DFT results

Within r²SCAN, wurtzite ZnO doped with In (8.33% of cation sites), charge-compensated by cation vacancies (4.17% of cation sites) (stress-free, one quasi-random Zn42In4O48 cell) (remark: not checked against measurements) is found to have a c-axis longitudinal acoustic velocity with piezoelectric stiffening of 5.73 km s⁻¹.
wz-Al0.67Sc0.33N alloyed with As at an anion fraction of 8.33% (stress-free, one quasi-random Al32Sc16N44As4 cell) was studied in PBEsol, where its c-axis longitudinal acoustic velocity with piezoelectric stiffening equals 8.46 km s⁻¹.
wz-ZnS with a cation-site Mg concentration of 41.7% (stress-free, one quasi-random Zn28Mg20S48 cell) was studied in LDA (remark: not checked against measurements), where its c-axis longitudinal acoustic velocity with piezoelectric stiffening equals 6.15 km s⁻¹.
Within LDA, wz-ZnS with a cation-site Ca concentration of 8.33% (stress-free, one quasi-random Zn44Ca4S48 cell) (remark: not checked against measurements) is found to have a c-axis longitudinal acoustic velocity with piezoelectric stiffening of 5.44 km s⁻¹.
wz-ZnS with a cation-site Mg concentration of 25% (stress-free, one quasi-random Zn36Mg12S48 cell) was studied in r²SCAN+rVV10 (remark: not checked against measurements), where its c-axis longitudinal acoustic velocity with piezoelectric stiffening equals 6.14 km s⁻¹.
Within HSE06, wurtzite ZnO alloyed with Na and B at 16.7% and 16.7% of the cation sites, respectively (stress-free, one quasi-random Zn32Na8B8O48 cell) (remark: not checked against measurements) is found to have a c-axis longitudinal acoustic velocity with piezoelectric stiffening of 5.50 km s⁻¹.
wurtzite ZnO alloyed with Na and In at 25% and 25% of the cation sites, respectively (stress-free, one quasi-random Zn24Na12In12O48 cell) was studied in r²SCAN+rVV10 (remark: not checked against measurements), where its c-axis longitudinal acoustic velocity with piezoelectric stiffening equals 5.06 km s⁻¹.
Within PBEsol, wz-ZnO with a cation-site Cd concentration of 8.33% ((0001) film at +2% biaxial strain, one quasi-random Zn44Cd4O48 cell) (remark: not checked against measurements; the gap is narrow, which makes responses unsure) is found to have a c-axis longitudinal acoustic velocity with piezoelectric stiffening of 5.76 km s⁻¹.
Within r²SCAN, wurtzite GaN alloyed with Be and Hf at 4.17% and 4.17% of the cation sites, respectively (stress-free, one quasi-random Ga44Be2Hf2N48 cell) (remark: not checked against measurements) is found to have a c-axis longitudinal acoustic velocity with piezoelectric stiffening of 7.81 km s⁻¹.
wurtzite ZnO alloyed with Na and B at 8.33% and 8.33% of the cation sites, respectively (stress-free, one quasi-random Zn40Na4B4O48 cell) was studied in r²SCAN+rVV10 (remark: not checked against measurements), where its c-axis longitudinal acoustic velocity with piezoelectric stiffening equals 6.16 km s⁻¹.
wurtzite Zn0.67Mg0.33O with Ga on 4.17% of the cation sites and compensating vacancies on 2.08% of the cation sites (stress-free, one quasi-random Zn29Mg16Ga2O48 cell) was studied in r²SCAN+rVV10 (remark: not checked against measurements), where its c-axis longitudinal acoustic velocity with piezoelectric stiffening equals 6.65 km s⁻¹.
wurtzite ZnO doped with Sn (2.08% of cation sites), charge-compensated by cation vacancies (2.08% of cation sites) (stress-free, one quasi-random Zn46SnO48 cell) was studied in LDA (remark: not checked against measurements; the gap is narrow, which makes responses unsure), where its c-axis longitudinal acoustic velocity with piezoelectric stiffening equals 6.23 km s⁻¹.
wz-Zn0.67Mg0.33O with a cation-site Ca concentration of 16.7% (stress-free, one quasi-random Zn24Mg16Ca8O48 cell) was studied in r²SCAN (remark: not checked against measurements), where its c-axis longitudinal acoustic velocity with piezoelectric stiffening equals 6.46 km s⁻¹.